Calculated properties

orthorhombic BaZnSn2(001) surface (Cmcm, orthorhombic), outermost layer BaZnSn2, subsurface BaZnSn2 by DFT (r2SCAN) → vertical relaxation of surface barium (negative towards the centre of the slab) 0.02 Å, vertical relaxation of surface zinc (negative towards the centre of the slab) -0.30 Å
orthorhombic CrThS3(100) surface (Pnma, orthorhombic), outermost layer 2 S, subsurface Th and S by DFT (r2SCAN) → vertical relaxation of surface sulfur (negative towards the centre of the slab) -0.05 Å
hexagonal YAuSn(10-10) surface (P6_3mc, hexagonal), outermost layer AuSn, subsurface 2 Y by DFT (r2SCAN) → vertical relaxation of surface gold (negative towards the centre of the slab) -0.19 Å, vertical relaxation of surface tin (negative towards the centre of the slab) 0.13 Å
monoclinic SrPO3F(102) surface (P2_1/c, monoclinic), outermost layer F (out of SrPO2F), subsurface SrPO2 (out of SrPO2F) and O by DFT (r2SCAN) → vertical relaxation of surface fluorine (negative towards the centre of the slab) -0.10 Å